Calculated properties

surface reaction MoO(OH)Br2* + H* → MoOBr2* + H2O* on the Si-terminated Mo5Si3(110) surface by harmonic transition-state theory on optB88-vdW//rev-vdW-DF2 (remark: the same calculation in rev-vdW-DF2 missed its lab check on barriers; only an estimate, as no saddle converged) → log10(k_f/s⁻¹) at 200 °C, per site at unit coverages -5.4, log10(k_f/s⁻¹) at 300 °C, per site at unit coverages -2.0, log10(k_f/s⁻¹) at 400 °C, per site at unit coverages 0.4, log₁₀(k_−1/s⁻¹), reverse step, per site with θ = 1 for each reacting adsorbate, T = 300 °C 6.2
the reaction Rh(CH2CHCH2)(CO)2* + O* → Rh(CH2CHCH2)(CO)* + CO2* on Rh(100) by harmonic transition-state theory on RPBE//rev-vdW-DF2 (remark: the saddle is only one stage's, and another may be higher; DFT didn't follow the whole path) → log10(k_f/s⁻¹) at 200 °C, per site at unit coverages 1.0, log10(k_f/s⁻¹) at 300 °C, per site at unit coverages 3.0, log10(k_f/s⁻¹) at 400 °C, per site at unit coverages 4.4, log₁₀(k_−1/s⁻¹), reverse step, per site with θ = 1 for each reacting adsorbate, T = 300 °C 7.9
reaction Ir(MeCp)(cod)* → Ir(cyclo[C(CH2)CHCHCHCH])(cod)* + H* on Ir(211) precovered with 7.7 O per nm², 1.82 nm² cell, cod: 1,5-cyclooctadiene by harmonic transition-state theory on RPBE//rev-vdW-DF2 (remark: an adsorbed state may be short-lived; may be too fast, as any rise to the separated fragments isn't counted) → log10 of the forward rate constant in s⁻¹ at 200 °C -20.3, log10 of the forward rate constant in s⁻¹ at 300 °C -14.9, log10 of the forward rate constant in s⁻¹ at 400 °C -11.1
HfSi(210) surface reaction CH3CH2CH* → CH3CH2C* + H* (Si-terminated slab, cell edges b < c < a) by harmonic transition-state theory on rev-vdW-DF2 (remark: this method missed its lab check on barriers) → log10 of the forward rate constant in s⁻¹ at 200 °C 3.3, log10 of the forward rate constant in s⁻¹ at 300 °C 5.0, log10 of the forward rate constant in s⁻¹ at 400 °C 6.3, log₁₀(k_−1/s⁻¹), reverse step, per site with θ = 1 for each reacting adsorbate, T = 300 °C 7.3
the reaction Pt(cyclo[CCHCHCHCH])(CH3)3* → Pt(CH3)3* + cyclo[CCHCHCHCH]* on Pt(111) by harmonic transition-state theory on rev-vdW-DF2 (remark: this method missed its lab check on barriers; an adsorbate's ring lies on the surface, and has nearly left its metal; a pose with a barely broken bond is lower; the saddle has no imaginary mode on a rigid slab) → log10 of the forward rate constant in s⁻¹ at 200 °C 9.7, log10 of the forward rate constant in s⁻¹ at 300 °C 10.3, log10 of the forward rate constant in s⁻¹ at 400 °C 10.8
elementary step BH3* + Cl* → BH2* + HCl* on W(110) by harmonic transition-state theory on optB88-vdW//rev-vdW-DF2 (remark: the same calculation in rev-vdW-DF2 missed its lab check on barriers) → log10(k_f/s⁻¹) at 200 °C, per site at unit coverages -8.8, log10(k_f/s⁻¹) at 300 °C, per site at unit coverages -4.6, log10(k_f/s⁻¹) at 400 °C, per site at unit coverages -1.6, log₁₀(k_−1/s⁻¹), reverse step, per site with θ = 1 for each reacting adsorbate, T = 300 °C 11.4
reaction Ru(CH2CHCHCH2)(PhEt)* → Ru(CH2CHCCH2)(PhEt)* + H* on Ru(10-15) precovered with 5.9 O per nm², 1.69 nm² cell, PhEt: ethylbenzene by harmonic transition-state theory on rev-vdW-DF2 (remark: this method missed its lab check on clean surfaces' barriers; the layer rearranges into a higher form than its reference, and a lower one may exist; the search may have missed a lower arrangement of the layer; may be too fast, as any rise to the separated fragments isn't counted) → log10 of the forward rate constant in s⁻¹ at 200 °C 6.0, log10 of the forward rate constant in s⁻¹ at 300 °C 7.3, log10 of the forward rate constant in s⁻¹ at 400 °C 8.1, log10 of the unblocked reaction probability per gas-surface encounter at 300 °C (no blocking by the layer) 0.0
reaction of adsorbed MoO2Br2 with adsorbed B to give adsorbed MoO2Br and adsorbed BBr on Mo(321) pre-covered with 16.2 B atoms per nm², cell cross-section 1.11 nm^2 by harmonic transition-state theory on RPBE//rev-vdW-DF2 (remark: it may split as it lands; the search may have missed a lower arrangement of the layer; may be too fast, as any rise to the separated fragments isn't counted) → log10(k_f/s⁻¹) at 200 °C, per site at unit coverages 2.7, log10(k_f/s⁻¹) at 300 °C, per site at unit coverages 4.6, log10(k_f/s⁻¹) at 400 °C, per site at unit coverages 5.9
decomposition of surface-bound SiH2I2 to surface-bound SiH2I and I on Si-terminated MnP-type RhSi(011) (b < a < c) bearing a F precoverage of 10.1 per nm², cell cross-section 1.58 nm^2 by harmonic transition-state theory on r2SCAN+rVV10//rev-vdW-DF2 (remark: the same calculation in rev-vdW-DF2 missed its lab check on clean surfaces' barriers; the surface itself rearranges; the layer rearranges into a lower form than its reference; the layer has a lower arrangement that the search missed; the barrier may be too high, as the path starts above the reactants' lowest state; counts from the reactant's rearranged layer; the top may be too high, as its layer is in a higher form than the reactant's; may include a further rebuilding of the surface) → log10 of the forward rate constant in s⁻¹ at 200 °C -24.6, log10 of the forward rate constant in s⁻¹ at 300 °C -18.2, log10 of the forward rate constant in s⁻¹ at 400 °C -13.8
the reaction RuF4* → RuF3* + F* on Al/Ru-terminated RuAl(110) by harmonic transition-state theory on rev-vdW-DF2 (remark: this method missed its lab check on barriers) → log10 of the forward rate constant in s⁻¹ at 200 °C 7.8, log10 of the forward rate constant in s⁻¹ at 300 °C 8.7, log10 of the forward rate constant in s⁻¹ at 400 °C 9.3, log₁₀(k_−1/s⁻¹), reverse step, per site with θ = 1 for each reacting adsorbate, T = 300 °C 2.2
surface reaction Mo(PF3)5(ads) → Mo(PF3)4(ads) + PF3(ads) on Mo/N-terminated β-Mo2N(001) by harmonic transition-state theory on rev-vdW-DF2 (remark: this method missed its lab check on barriers; the path may rise further; a lower path, on which other bonds change too, may exist; only an estimate, as no saddle converged) → log10 of the forward rate constant in s⁻¹ at 200 °C 6.1, log10 of the forward rate constant in s⁻¹ at 300 °C 7.2, log10 of the forward rate constant in s⁻¹ at 400 °C 8.0, log₁₀(k_−1/s⁻¹), reverse step, per site with θ = 1 for each reacting adsorbate, T = 300 °C -6.1
reaction Al(CH3)2Cl* → Al(CH3)Cl* + CH3* on Al/Ni-terminated NiAl(110) precovered with 3.0 (EtCp) per nm², cell cross-section 1.64 nm^2 by harmonic transition-state theory on rev-vdW-DF2 (remark: this method missed its lab check on clean surfaces' barriers; it may split as it lands; may be too fast, as any rise to the separated fragments isn't counted) → log10 of the forward rate constant in s⁻¹ at 200 °C -4.9, log10 of the forward rate constant in s⁻¹ at 300 °C -2.0, log10 of the forward rate constant in s⁻¹ at 400 °C 0.1